Computed values

| Crystal | Symmetry | Case | Functional | Remark | Result |
|---|---|---|---|---|---|
| InP (F-43m) with S on 3.7% of the P sites (7.3×10²⁰ cm⁻³) | - | periodic array of neutral dopants, at the undoped r2SCAN+rVV10 lattice, no spin-orbit coupling | DFT-r2SCAN | not checked against measurements | Fermi velocity relative to that of the undoped band, corrected for supercell zone folding 0.96; unfolded-band spectral weight at k<sub>F</sub> 95 %; S band character at E<sub>F</sub> 4.4 %; wavefunction weight of the undoped band on the replaced atom at k<sub>F</sub> 1.4 % |
| gas-phase reaction Al(C2H5)2Cl → AlH(C2H5)Cl + C2H4 | - | - | CCSD(T)//PBE0-D3(BJ) | the same calculation in ωB97M-V missed its lab check | ΔH<sub>r</sub>(T = 298 K) 119.2 kJ/mol |
| sublimation In(C4H7)3(s) → In(C4H7)3(g) (C4H7 has SMILES C=C([CH2-])C) | - | crystallizing as chains in P21/c, with Z = 4 for the primitive cell | rev-vdW-DF2 | this method missed its lab check on differences between like compounds; this functional's sublimation energies depend on the pseudopotentials | sublimation energy at 0 K without ZPE 147.6 kJ/mol; molar enthalpy of sublimation at T = 298 K, taken as the electronic sublimation energy minus 2RT 142.7 kJ/mol |
| Cu/Co(2 ML)/Cu(100) with the overlayer pseudomorphic, single adatom | - | - | transition-state theory on RPBE with PBEsol's prefactor | not checked against measurements; the added element's arrangement is assumed; the prefactor is assumed, and may be tenfold off | single-path rate of place exchange between adatom and surface atom at 25 °C 9.2e-05 s⁻¹; single-path rate of place exchange between adatom and surface atom at 100 °C 0.19 s⁻¹; single-path rate of place exchange between adatom and surface atom at 250 °C 1200 s⁻¹; single-path rate of place exchange between adatom and surface atom at 400 °C 150000 s⁻¹ |
| (100) facet of HfF<sub>4</sub> | - | reaction HfCl3* + F* + SiCl4(g) → HfCl4* + SiFCl3(g) at a top Hf atom (originally bonded to 6 F), 1.52 nm² surface cell | rev-vdW-DF2//r²SCAN+rVV10 | not checked against measurements; a state may be metastable | reaction energy of the ligand's uptake 0.30 eV |
| reaction CoO(OH)(g) → CoO(g) + OH(g) | - | - | r²SCAN-D4//ωB97X-D3(BJ) | not checked against measurements | BDE(0 K) 4.03 eV |
| ordered Hf<sub>0.5</sub>Zr<sub>0.5</sub>O<sub>2</sub> | No. 7 | fluorine replacing oxygen next to nitrogen replacing oxygen (F<sub>O</sub>–N<sub>O</sub>), chemically ordered alloy, most stable configuration at every charge state | DFT-r2SCAN | one charge would lose its carrier to a band; not checked against measurements | transition level ε(0/-) measured from the VBM 4.53 eV; linear pressure coefficient of ε(0/-1) − E<sub>VBM</sub> 17 meV/GPa; pressure derivative of the (0/-1) level depth below the conduction-band minimum -4 meV/GPa |
| gas-phase silylation Mo((CH3)3CN)2(N(CH3)2)2 + Si2H6 → Mo((CH3)3CN)2(N(CH3)2)(SiH3) + SiH3N(CH3)2 | - | - | ωB97M-V//ωB97X-D3(BJ) | - | ratio of the Eckart tunneling-corrected to the uncorrected rate constant for the highest TS at 100 °C 1; ratio of the Eckart tunneling-corrected to the uncorrected rate constant for the highest TS at 200 °C 1; ratio of the Eckart tunneling-corrected to the uncorrected rate constant for the highest TS at 300 °C 1; ratio of the Eckart tunneling-corrected to the uncorrected rate constant for the highest TS at 400 °C 1 |
| gas-phase dissociative ionization e⁻ + SiF4(thf) → SiF4⁺ + THF + 2 e⁻ | - | thf: tetrahydrofuran | ωB97M-V//ωB97X-D3(BJ) | not checked against measurements | thermodynamic threshold (T = 0 K) 15.40 eV |
| alpha-Al2O3 | R-3c | interstitial As | DD-RSH-CAM | the guest may have taken a host atom's site | nearest-neighbour As–O distance, charge state +5 1.75 Å; nearest-neighbour As–Al distance, charge state -3 2.15 Å |
| amorphous phase of In-Ga-Zn-O with 1:3:2 cation stoichiometry | - | O atom (bonded to 1 In, 2 Ga and 1 Zn; 2.87 Å from the defect) at an O vacancy (charge +2; the missing O was bonded to 1 In, 1 Ga and 1 Zn; nearest metals In at 2.4 Å, Zn at 2.4 Å, Ga at 3.2 Å, Ga at 3.3 Å and In at 3.4 Å) | DFT-r2SCAN | not checked against measurements; a learned potential made the glass; includes a lasting rearrangement of the glass; without the cell's charged background, about 0.2 eV higher per unit of positive charge; with the core hole its sign may differ | initial-state contribution to the O 1s binding energy shift from the average over O atoms in the defect-free film 0.03 eV; initial-state O 1s core-level binding energy shift relative to the same atom in the defect-free structure 0.07 eV |
| gas-phase dissociative ionization e⁻ + RuMe(CO)2 → Ru(CO)2⁺ + CH3 + 2 e⁻ | - | - | r²SCAN-D4//ωB97X-D3(BJ) | not checked against measurements | thermodynamic threshold (T = 0 K) 9.74 eV |
| amorphous phase of In-Ga-Zn-O with 10:1:1 cation stoichiometry | - | O atom (bonded to 3 In and 1 Zn at 1.99 to 2.24 Å), defect-free, melt-quenched sample 4 | LAK on r²SCAN geometries | such values missed their lab check; a learned potential made the glass | ¹⁷O QCC (C_Q) 1.67 MHz |
| ZnO (space group P63mc) doped with 2.6×10²¹ cm⁻³ Sc (6.25% of the Zn sublattice) | - | periodic charge-neutral doping, pristine r2SCAN lattice constants, SOC not included | HSE06 on r²SCAN geometries | not checked against measurements | VBM shift upon doping, with host-core alignment -0.033 eV; fraction of spectral weight preserved at the valence band edge 77 %; Sc character at the top of the valence band 0.1 %; energy shift of the bottom of the conduction band on doping, with the cores of the host atoms lined up -0.217 eV; unfolded spectral weight of the conduction band minimum 98 %; Sc character of the CBM 2.3 % |
| complex of one Hf-site Y dopant and one O vacancy at the (011)-oriented head-to-tail 90° domain wall of polar orthorhombic HfO<sub>2</sub> (Pca21) | - | a twin that exchanges b and c, by the operation (a,c,b), charge +1, defect at (0.5, 0, 0.5) and (0.25, -0.25, 0.75) of the non-polar parent's cell, 3-fold O site, one defect per 74 Å² of wall, wall moving with oxygen staying in its cation tetrahedron | HSE06 on r²SCAN+rVV10 geometries | not checked against measurements; the periodic cell distorts the wall's potential step; the wall slides freely from some places; only estimated from the clean wall's barrier; uncorrected for its images' field, which can attract the wall | ΔE<sub>barrier</sub> for the DW to pass the defect, overall, easier direction 0.938 eV; overall barrier to wall passage through the defect, higher-barrier direction 1.025 eV |
| polar Pca2₁ phase of ZrO<sub>2</sub> with 6.25 cat.% Y and 6.25 cat.% Nb | - | zero stress, one Zr<sub>28</sub>Y<sub>2</sub>Nb<sub>2</sub>O<sub>64</sub> SQS supercell, best unconstrained minimum-energy path found for switching 32 f.u. | r²SCAN+rVV10 | not checked against measurements; its saddle is one of uniform reversal | ferroelectric switching barrier 27.8 meV per formula unit |
| freestanding (001)-oriented HfO<sub>2</sub> thin film 2 cation layers thick, cut from the ferroelectric orthorhombic Pca2_1 phase | - | polar axis ∥ c, 2 (O → 2 F)/26 Å² on each face, +/− faces defined by as-cut P | LDA on r²SCAN+rVV10 geometries | not checked against measurements | E(parent bulk) − E(monoclinic P21/c bulk) 48.6 meV per cation |
| H<sub>2</sub> interstitial in amorphous Ga-Zn oxide with a cation ratio of Ga:Zn = 1:1 | - | mean over sites next to voids | DD-PBE0 + transition-state theory with r²SCAN prefactors | a learned potential made the glass; not checked against measurements | log10 of the lowest-barrier hop rate per second for H<sub>2</sub> migration, charge 0, at 100 °C 1.6; log10 of the lowest-barrier hop rate per second for H<sub>2</sub> migration, charge 0, at 250 °C 4.6; log10 of the lowest-barrier hop rate per second for H<sub>2</sub> migration, charge 0, at 400 °C 6.3 |
| amorphous phase of In-Ga-Zn-O with 3:1:2 cation stoichiometry | - | In atom (bonded to 6 O at 2.08 to 2.48 Å), defect-free, melt-quenched sample 2 | r²SCAN with semicore states | such values missed their lab check, which had only other elements; a learned potential made the glass | ¹¹⁵In nuclear quadrupole coupling constant (C_Q) -195 MHz |
| GaN(0001), with three F for every four top Ga atoms | - | surface N atom (bonded to 4 Ga; 2.6 Å below the surface's top heavy atom; one of 5 alike) | r²SCAN on r²SCAN+rVV10 geometries | the slab has an unscreened polarization field | ground-state QTAIM charge of N -1.60 e; N Bader charge (core-hole state, incl. hole charge) -1.34 e |
| amorphous Si<sub>40</sub>O<sub>70</sub> (SiOₓ, x = 1.75) | - | one Ar atom, most stable site in a single supercell, center 3.38 Å from the nearest unperturbed host atom, shortest guest–host distance d(Ar–O) = 3.41 Å | PBE0-D3(BJ) on r²SCAN+rVV10 geometries | not checked against measurements; the glass is a bond-switching model | insertion energy (from the gas phase, negative when bound) -0.26 eV |
| amorphous SiO2 with 4.1 OH per nm² | - | reaction O-H* + SiMe(OMe)3 → O-SiMe(OMe)2* + MeOH (first ligand exchange), 1.45 nm² cell | r²SCAN+rVV10 | one patch of a glass that a learned potential made; charges from the smooth valence density | atoms-in-molecules (Bader) charge on the reacting hydrogen in the activated complex 0.68 e; atoms-in-molecules (Bader) charge on the reacting silicon in the activated complex 3.09 e |
| a regular Si-O bond near the interface of SiO2 on the polar faces of 4H-SiC | - | 0.1 Å into the amorphous SiO2 from interface 1, the Si face, (0001), of 4H-SiC against SiO2, total charge 0, reaction: Si-O + H2 → Si-H + H-O | DFT-HSE06 | one path at one site in one model; the reactants have a lower arrangement; not checked against measurements | E<sub>IS</sub> − E(site⁰) − E(H<sub>2</sub>, gas) 1.28 eV |
| CH<sub>2</sub> on the Si(100)-(2×1):Cl surface, one Cl on every dimer atom | - | coverage 0.85 per nm², reacted: its C on 2 Si, inserted into a surface bond, and in the surface 1 Si-Si bond opened | RPBE-D3//r²SCAN+rVV10 | not checked against measurements; other products may be lower | ΔE<sub>ads</sub>, reactive, from the gas phase (exothermic < 0) -4.47 eV |